Computed values

AgInSrZn2 (100) (Imm2) (4.3 Å slab) was studied in PBEsol, where its work function equals 3.44 eV.

Al2Nb2Ti3 (0001) (R-3m) (13.3 Å slab) was studied in AM05, where its density of states within about 0.2 eV of the Fermi level equals 1.155 states/eV per atom.

A mercury dopant on a gallium site in Co2FeGa (Fm-3m) (substituted fraction x = 1/8) was studied in PBEsol, where its substitution energy equals 2.26 eV.

Within M06-2X, S2SeTeZn4 (P3m1) is found to have a calculated widest gap near the Fermi level of 3.951 eV and a calculated gap between filled and empty levels of 3.951 eV.

S3Ti2V (P6_322) was studied in LDA (remark: doubtful: it includes the strain energy of another functional's geometry), where its formation energy equals -1.58 eV/atom.

A molybdenum dopant on a tantalum site in IrSiTa (Pnma) (substituted fraction x = 1/8) was studied in HSE06, where its density of states within about 0.4 eV of the Fermi level equals 0.227 states/eV per atom.

A neutral vacant aluminum site (site 2 of 2) in Al3Ru6TaTi2 (P-3m1) (36-atom supercell) was studied in r2SCAN-L, where its density of states within about 0.4 eV of the Fermi level equals 0.744 states/eV per atom.

Within PET-OMat-S (machine-learned potential), a cobalt dopant on a titanium site (7-fold site) in Te4Ti5 (I4/m) (substituted fraction x = 1/15) is found to have a substitution energy of 0.82 eV.